Calculated properties

Crystal, Space group, Case, Functional, Result, experimental value
In3GaP4, "P3m1, #156", -, DFT-r2SCAN, lattice constant a 4.086 Å; lattice constant c 13.49 Å; density 4.581 g/cm³; mean distance to the nearest neighbour 2.481 Å, -
IrCuAl2, "P63mc, #186", -, DFT-r2SCAN, lattice constant a 4.157 Å; lattice constant c 7.764 Å; density 8.854 g/cm³; mean distance to the nearest neighbour 2.497 Å, -
WMoSn, "I4/mmm, #139", biaxially strained by -1% in the (001) plane, DFT-r2SCAN, lattice constant a 3.164 Å; lattice constant c 22.11 Å; density 11.95 g/cm³; mean distance to the nearest neighbour 2.729 Å; shortest distance from W to its first shell of neighbours 2.666 Å; longest distance from W to its first shell of neighbours 3.275 Å, -
Li2Ga2Se3Te, "C2, #5", biaxially strained by +1% in the (010) plane, DFT-r2SCAN, lattice constant a 12.61 Å; lattice constant b 5.877 Å; lattice constant c 6.123 Å; density 4.277 g/cm³; mean distance to the nearest neighbour 2.482 Å; shortest distance from Li to its first shell of neighbours 2.552 Å, -
Li2CaBr4, "C2/m, #12", -, DFT-r2SCAN, lattice constant a 13.71 Å; lattice constant b 4.291 Å; lattice constant c 7.060 Å; density 3.083 g/cm³; mean distance to the nearest neighbour 2.563 Å; β of the conventional cell 104.3 °, -
AgAlSe2, "P3m1, #156", biaxially strained by -1.5% in the (0001) plane, DFT-r2SCAN, lattice constant a 3.664 Å; lattice constant c 7.191 Å; density 5.815 g/cm³; mean distance to the nearest neighbour 2.533 Å; shortest distance from Ag to its first shell of neighbours 2.535 Å; longest distance from Ag to its first shell of neighbours 2.791 Å, "unstrained AgAlSe2 (chalcopyrite, I-42d): density 4.99 g/cm³ (298 K)"
Mg2Sc2Ni, I4/mmm, -1% biaxial strain in the (001) plane, DFT-r2SCAN, lattice constant a 3.174 Å; lattice constant c 19.90 Å; density 3.268 g/cm³; mean distance to the nearest neighbour 2.877 Å; shortest distance from Ni to its first shell of neighbours 2.711 Å; longest distance from Ni to its first shell of neighbours 2.711 Å, -
Bf-TiB, -, -, DFT-r2SCAN, lattice constant a 3.280 Å; lattice constant b 8.467 Å; lattice constant c 3.048 Å; density 4.604 g/cm³; mean distance to the nearest neighbour 2.085 Å; mean distance from B to its 2 nearest neighbours 1.819 Å, TiB (Pnma): density 4.56 g/cm³
ScAuTe2, "R-3m, #166", -, DFT-HSE06, lattice constant a 4.290 Å; lattice constant c 24.80 Å; density 6.268 g/cm³; mean distance to the nearest neighbour 2.659 Å, -
NaLi2BiBr6, R-3, +2.25% biaxial strain in the (0001) plane, DFT-r2SCAN, lattice constant a 7.138 Å; lattice constant c 20.39 Å; density 4.016 g/cm³; mean distance to the nearest neighbour 2.755 Å; shortest distance from Na to its first shell of neighbours 2.978 Å; longest distance from Na to its first shell of neighbours 2.978 Å, -
YHBrI, "P63mc, #186", -, HSE06+D3, lattice constant a 3.898 Å; lattice constant c 15.09 Å; density 4.961 g/cm³; mean distance to the nearest neighbour 2.625 Å; shortest distance from Y to its first shell of neighbours 2.251 Å; longest distance from Y to its first shell of neighbours 2.251 Å, -
Mo2TiSi3, "Amm2, #38", -0.75% [010] uniaxial strain, DFT-r2SCAN, lattice constant a 4.556 Å; lattice constant b 4.536 Å; lattice constant c 8.206 Å; density 6.345 g/cm³; mean distance to the nearest neighbour 2.611 Å; shortest distance from Mo to its first shell of neighbours 2.574 Å, -